Computed values

When Mg_Ga–H_i in GaAs (charge -1, spin 1/2, about Cs symmetry, nucleus: Ga with 4 As at 2.44 to 2.46 Å, 7.95 Å from the atom with the most spin) is calculated with r2SCAN on HSE06 geometries (remark: this charge is never the stable one; not fully relaxed), the net spin on the atom (in its Voronoi cell) is 0.030 electrons.
We ran LAK on r2SCAN geometries on In2O3 in the Ia-3 structure with 3.12% substitution of In by P (9.5×10²⁰ cm⁻³) (neutral dopant in a periodic supercell, site coordinated by 6 O, undoped r2SCAN lattice parameters, site symmetry 2, without SOC) (remark: not checked against measurements) and found that its calculated mean energy of the impurity band in the gap (above the valence band edge) is 0.19 eV, its calculated bottom of the impurity band in the gap (above the valence band edge) is 0.02 eV, its calculated top of the impurity band in the gap (above the valence band edge) is 0.36 eV, its filling of the impurity band in the gap is 100 %, its share on P of the impurity band in the gap is 0.0 % and its share on P's neighbors of the impurity band in the gap is 36 %.
We ran r2SCAN+rVV10 on a 4-atom Re cluster on bare CoSi2(111), ending in a Si-Co-Si trilayer (lowest heaped or upright form) and found that its shortest Re-Re distance within the cluster is 2.43 Å, its shortest distance to a surface Si atom is 2.40 Å, its net Bader charge on the cluster is -0.43 e, its net Hirshfeld spin moment on the cluster is 0.0 μB and its adhesion energy against the free cluster frozen in this shape (positive if bound) is 17.77 eV.
When Hf(NMe2)4 adsorbed on fluorinated hexagonal La2O3(0001), with 15.0 F per nm² (non-dissociative adsorption, θ = 0.83 nm⁻²) is calculated with RPBE-D3//r2SCAN+rVV10 (remark: not checked against measurements; one of several forms of this termination; the surface is metastable, as it has a lower form), the adsorption energy (negative if bound) is -1.41 eV.
When the reaction N(g) → N(surface) on N-covered Al(100) at a coverage of 12.6 N atoms/nm², starting from the clean surface (1.27 nm^2 surface supercell) is calculated with rev-vdW-DF2//r2SCAN+rVV10 (remark: r2SCAN+rVV10 missed its lab check; a rebuilt layer, which a real surface needn't reach), the mean reaction energy (from zero up to this coverage) is -7.34 eV.
When a surface Hf atom (bonded to 6 O, and to O of the adsorbate; 1.1 Å below the adsorbate-free surface's top heavy atom) beside intact adsorbed Si(OEt)4 on bare monoclinic HfO2(001) (coverage 0.95 per nm²) is calculated with r2SCAN on r2SCAN+rVV10 geometries (remark: the surface is metastable, as it has a lower form; partly dissociated, with a bond stretched by over 18%; at best metastable, as a reacted form is lower), the Bader charge of Hf (ground state) is 2.66 e and the Bader charge of Hf (with the core hole, counting its charge) is 2.79 e.
We ran PBEsol on HSE06 geometries on Ru_Ga in GaP (charge -1, spin 1, about C3v symmetry, nucleus: Ga with 4 P at 2.37 to 2.38 Å, 3.84 Å from the atom with the most spin, mean of 3 alike) (remark: the ground state is unsure; the isotropic part lacks core polarization) and found that its isotropic ⁶⁹Ga hyperfine coupling a is 67.3 MHz and its axial ⁶⁹Ga hyperfine coupling b (A∥ = a + 2b) is 2.08 MHz.
We ran PBEsol on r2SCAN geometries on magnesium interstitial in amorphous Si4O5N2 (charge state +1, EF at midgap, averaged over the lowest-energy site of each cell) (remark: not checked against measurements; a learned potential made the glass) and found that its solution energy (against bulk Mg) is 0.36 eV and its solution energy (against a free Mg atom) is -1.36 eV.